Calculated properties

tetragonal La2Cu4Zn3In in P-4m2, no. 115
functional: r2SCAN
interband imaginary permittivity ε″ at 3 eV: 6.3
interband imaginary permittivity ε″ at 5 eV: 6.4

monoclinic Sc3Cu2Ga4 in C2/m, no. 12
functional: r2SCAN
interband imaginary permittivity ε″ at 0.5 eV: 43
interband imaginary permittivity ε″ at 0.75 eV: 30
interband imaginary permittivity ε″ at 1 eV: 40
interband imaginary permittivity ε″ at 1.25 eV: 30
interband imaginary permittivity ε″ at 1.5 eV: 23
interband imaginary permittivity ε″ at 2 eV: 15

trigonal Sr2YSe3 in P-3m1, no. 164
functional: r2SCAN+rVV10
interband imaginary permittivity ε″ at 3 eV: 0.43
interband imaginary permittivity ε″ at 5 eV: 5.6

orthorhombic NaLaPd2In4 in Amm2, no. 38
functional: r2SCAN
interband imaginary permittivity ε″ at 3 eV: 12
interband imaginary permittivity ε″ at 5 eV: 5.1

monoclinic BaIrAuBi2 in P21/m, no. 11
functional: r2SCAN+rVV10
interband imaginary permittivity ε″ at 0.5 eV: 47
interband imaginary permittivity ε″ at 0.75 eV: 26
interband imaginary permittivity ε″ at 1 eV: 20
interband imaginary permittivity ε″ at 1.25 eV: 18
interband imaginary permittivity ε″ at 1.5 eV: 19
interband imaginary permittivity ε″ at 2 eV: 14

tetragonal LaY2Pt2 in P4/mbm, no. 127
functional: r2SCAN
interband imaginary permittivity ε″ at 0.5 eV: 101
interband imaginary permittivity ε″ at 0.75 eV: 51
interband imaginary permittivity ε″ at 1 eV: 32
interband imaginary permittivity ε″ at 1.25 eV: 29
interband imaginary permittivity ε″ at 1.5 eV: 25
interband imaginary permittivity ε″ at 2 eV: 17

YPtAl6 in P4/mmm
functional: r2SCAN
interband imaginary permittivity ε″ at 0.5 eV: 43
interband imaginary permittivity ε″ at 0.75 eV: 45
interband imaginary permittivity ε″ at 1 eV: 40
interband imaginary permittivity ε″ at 1.25 eV: 34
interband imaginary permittivity ε″ at 1.5 eV: 29
interband imaginary permittivity ε″ at 2 eV: 25

orthorhombic Ca3Au2Zn3 in Cmcm, no. 63
functional: r2SCAN
interband imaginary permittivity ε″ at 3 eV: 6.3
interband imaginary permittivity ε″ at 5 eV: 4.2